DFT results

When Nb2HfC3 (Immm) is calculated with r2SCAN+SOC, the ΔE_f is -0.9 eV atom⁻¹.

We ran rVV10 on 1T-NbTe2 (pressure: 1 GPa) and found that its frequency of the lowest Γ-point optical mode (negative values denote imaginary frequencies) is 105.4 cm^-1.

We ran HSE06 on MgHgS2 (P3m1) (under uniaxial strain of +2.25% in the [1-100] direction) and found that its cell parameter a is 4.173 Å, its c-axis lattice parameter is 13.20 Å, its density is 4.901 g/cc, its average nearest-neighbor distance is 2.495 Å, its distance from sulfur to the closest atom in its first coordination shell is 2.453 Å and its largest S–ligand distance in the first coordination shell is 2.573 Å.

We ran r2SCAN on CdHgS2 (I-42d) (remark: without LO-TO splitting) and found that its highest Γ-point phonon frequency is 282 cm^-1.